Calculated properties

Crystal	Space group	System	Method	Remark	Result
Ti2Mn3Si	P63/mmc	neutral Mn vacancy, 36-atom cell	r2SCAN	-	mean radial displacement of the defect's first coordination shell (positive outward) -0.009 angstrom; maximum host-atom displacement 0.096 angstrom
Mg5Ga4Al4	I4/m, #87	(110)-oriented surface, 7.7-Å-thick slab	PBEsol	-	calculated VBM–CBM gap 0.00 eV
MgCu4P2	P4_2/mnm, #136	(001)-oriented surface, 3.7-Å-thick slab	HSEsol	doubtful	calculated VBM–CBM gap 0.53 eV
Sc3Ru3Ge2Si	P-62m, #189	neutral scandium antisite on the ruthenium site, cell size N_atoms = 27	r2SCAN	-	mean radial displacement of the defect's first coordination shell (positive outward) 0.051 angstrom; maximum host-atom displacement 0.136 angstrom
Y3Ag2In	P4/mmm, #123	(110)-oriented surface, 7.6-Å-thick slab	SevenNet-l3i5 (machine-learned potential)	-	surface formation energy 0.66 J m-2
Rh4PdAl5	P4/mmm	neutral Pd-on-Rh antisite (site 2 of 2), 40-atom cell, from the pure elements	r2SCAN+SOC	doubtful: it includes the strain energy of another functional's geometry	E_form 0.72 eV
TiV2Ir	F-43m, #216	(110)-oriented surface, 8.5-Å-thick slab	PBEsol	-	surface formation energy 2.88 J m-2
Sr4HfTi3O11	Pm, #6	-	PBEsol	-	formation enthalpy -3.16 eV atom⁻¹
Sc8C3NS3	R-3m, #166	neutral interstitial sulfur, pure-element reservoirs, 30-atom supercell	r2SCAN+D3(BJ)	-	E_form -4.83 eV
SnGeTe3	Ima2, #46	-	LDA	-	calculated VBM–CBM gap 0.00 eV
Mg4NiO5	C2/m, #12	-	vdW-DF2	doubtful	hole effective mass (harmonic mean over directions) 4.058 m₀
Rb4CaCdSn2	C2/m, #12	-	optB88-vdW	-	formation enthalpy -0.30 eV atom⁻¹
Pd3AuZn4	P4/mmm, #123	mercury-for-gold substitution, substituted fraction x = 1/4	GAM	-	density of states within about 0.4 eV of the Fermi energy 0.294 states/eV per atom
Nb5B2P	I4/mcm	Se substituting for P, 12.5% Se	r2SCAN	-	unit-cell parameter a 6.211 angstrom; lattice constant c 11.54 angstrom; average nearest-neighbor distance at the 10-coordinate dopant site 2.717 angstrom; ΔV/V (per-atom volumes) 0.331 %
hexagonal ZrO	-	(10-11)-oriented surface, 5.2-Å-thick slab	PBEsol	-	surface formation energy 1.72 J m-2
Zr4RhGa	I422, #97	-	PET-OMat-S (machine-learned potential)	-	C44 36.67 GPa; νH 0.384; aggregate compressional wave velocity VP 4.452 km s⁻¹; S-wave velocity of the polycrystalline material 1.931 km s⁻¹; elastic-constant Debye temperature TD 239.1 K